Simulation summary

When Rb2BaSiO4 in C2/m is calculated with LDA, the formation energy per atom is -2.71 eV atom⁻¹.
We ran r2SCAN+rVV10 on the ZrIn$_{3}$Sc$_{2}$CuNa$_{4}$S$_{12}$(001) surface in P2$_{1}$/m and found that its surface energy γ is 0.38 J m-2.
When interstitial H in MgBe2Te2Se in P3m1 is calculated with the study of a defect (r2SCAN+rVV10, against HSE06's band edges), the defect formation energy (DFE) with E$_{F}$ at the center of the band gap, under defect-favoring growth conditions is 1.04 eV.
We ran r2SCAN+U on NdAg₇Mn₇InF₄₈ in P1 and found that its K$_{0}$ is 29 GPa.
When Mg4MnTaN6 in C2/m is calculated with r2SCAN, the net spin moment is 0.17 μ_B/atom.
We ran HSE06 on ZnSe$_{2}$O$_{5}$ (zinc diselenite) in Pbcn and found that its theoretical min. direct gap is 4.40 eV and its theoretical SOC-corrected band gap is 4.40 eV.
We ran r2SCAN on Ti3MoGe4Sb4 in C2/m and found that its net spin moment is 0.00 μ_B/atom.
When RbB$_{4}$CN$_{3}$ in P$\bar{6}$2m is calculated with r2SCAN, the theoretical band gap is 0.99 eV.
When half-Heusler titanium cobalt antimonide is calculated with PBEsol, the formation energy per atom is -0.71 eV atom⁻¹.
When gamma′-vanadium pentoxide in Pnma is calculated with r2SCAN, the crystallographic density D$_{x}$ is 3.13 g/cm³ and the E$_{coh}$ is 5.82 eV atom⁻¹. When V2O5 (orthorhombic, Pmmn) is measured, the density is 3.36 g/cm³ and the cohesive energy is 3802 kJ/mol (atomization energy at 0 K).
We ran r2SCAN on Al$_{5}$Ga$_{3}$Ge$_{6}$SiAs$_{9}$ in Cm and found that its volume per atom is 22.8 Å³/atom.
We ran r2SCAN on LiBTeO5 in P-1 and found that its volume per atom is 9.7 Å³/atom.
We ran r2SCAN on Sn$_{2}$Ca$_{3}$Te$_{4}$ in R$\bar{3}$m and found that its volume per atom is 35.2 Å³/atom.
We ran r2SCAN on TiDy$_{10}$Si$_{9}$O$_{34}$ in Cm and found that its K$_{0}$ is 143 GPa.
When Al$_{4}$Ca$_{7}$Ge$_{6}$ in C2/m is calculated with r2SCAN, the crystallographic density D$_{x}$ is 3.31 g/cm³, the formation energy with respect to competing phases is 39 meV atom⁻¹, the E$_{coh}$ is 3.67 eV atom⁻¹ and the Fermi-level density of states is 0.22 per eV per atom.
We ran r2SCAN on the FeHfAs(013) surface in Pnma and found that its work function Φ is 3.92 eV.
We ran r2SCAN on the (20-1) surface of α-Ga4GeO8 in C2/m and found that its surface energy γ is 0.90 J m-2.
When the GaNiCa(001) surface in P4/nmm (spin-paired calculation) is calculated with r2SCAN, the work function Φ is 2.23 eV.
We ran HSE06 on SnGe2Si2 in C2 and found that its theoretical min. direct gap is 1.65 eV and its theoretical SOC-corrected band gap is 0.91 eV.
When the (11$\bar{2}$0) facet of CuSiO$_{3}$ (copper metasilicate) in P$\bar{6}$2m is calculated with r2SCAN+U+rVV10, the surface energy γ is 0.28 J m-2.
We ran r2SCAN on the Co$_{7}$Mg$_{4}$P$_{6}$(111) surface in Im$\bar{3}$m (remark: on (111), next to Co and Mg) and found that its r2SCAN CO$_{2}$* dissociation barrier is 1.08 eV and its E$_{TS}$(CO$_{2}$ dissociation, r²SCAN) is -0.10 eV.
We ran r2SCAN on Bi$_{15}$Co$_{13}$Zr$_{15}$ in I$\bar{4}$m2 and found that its net spin moment is 0.00 μ_B/atom.
We ran r2SCAN on PdH in F-43m and found that its formation energy per atom is -0.11 eV atom⁻¹.
We ran r2SCAN on the (100) surface of GaSbO4 in I41md and found that its surface energy γ is 1.23 J m-2.
We ran PBEsol on IrCoMg in Cmcm and found that its crystallographic density D$_{x}$ is 10.83 g/cm³, its formation energy with respect to competing phases is 15 meV atom⁻¹ and its Fermi-level density of states is 1.10 per eV per atom.
When Al$_{4}$HfC$_{4}$ in P$\bar{6}$m2 (element: C) is calculated with r2SCAN, initial state alone, the average C 1s binding energy in the initial-state approximation is 282.71 eV and the site-to-site spread (max − min) of C 1s binding energies in the initial-state approximation is 2.94 eV.
When the (100) facet of NbO(PO$_{4}$) (niobium oxyphosphate) in P2$_{1}$/c is calculated with r2SCAN, the ionization potential is 9.10 eV.
We ran rev-vdW-DF2 on TiNF (titanium nitride fluoride) in Pmmn and found that its crystallographic density D$_{x}$ is 3.83 g/cm³ and its formation energy with respect to competing phases is 75 meV atom⁻¹.
We ran r2SCAN on the Pt$_{3}$Ni$_{5}$(0001) surface in R$\bar{3}$m and found that its surface energy γ is 1.31 J m-2.
We ran r2SCAN on the (100) facet of Al$_{2}$Te$_{3}$ (aluminum telluride) in I$\bar{4}$2d and found that its surface energy γ is 0.17 J m-2.
We ran r2SCAN on SmNi3Ge3 in I4/mmm and found that its crystallographic density D$_{x}$ is 8.56 g/cm³, its formation energy with respect to competing phases is 55 meV atom⁻¹ and its Fermi-level density of states is 0.47 per eV per atom.
We ran r2SCAN on the (01-12) surface of PdSnF6 in R-3 and found that its CO bond length after adsorption is 1.125 Å.